HCHO* → HCO* + H* on Ru(0001) precovered with 2.0 CH2CHCHCH2/nm², cell cross-section 1.02 nm^2
functional: RPBE//rev-vdW-DF2
activation barrier from the adsorbed reactant: 0.25 eV
energy of the transition state less that on the clean surface, both relative to the gas: 0.13 eV

reaction Rh(EtCp)(chd)* → Rh(EtCp)* + chd* on Rh(111) precovered with 10.2 H per nm², 1.57 nm² cell, chd: 1,3-cyclohexadiene
functional: RPBE//rev-vdW-DF2
remark: DFT didn't follow the whole path; the reactant is unbound in this method, so this means little
activation barrier from the adsorbed reactant: 3.67 eV

COOH* → CO2* + H* on Ir(100)
functional: r2SCAN+rVV10//rev-vdW-DF2
remark: the same calculation in rev-vdW-DF2 missed its lab check
activation barrier from the adsorbed reactant: 1.15 eV

BH3* dissociation to BH2* + H* on Br/Mo(321) with 7.2 Br atoms/nm², cell cross-section 1.11 nm^2
functional: optB88-vdW//rev-vdW-DF2
remark: the same calculation in rev-vdW-DF2 missed its lab check on clean surfaces' barriers
activation barrier from the adsorbed reactant: 0.06 eV
reverse activation barrier from the separately adsorbed products: 0.53 eV
energy of the transition state less that on the clean surface, both relative to the gas: 0.47 eV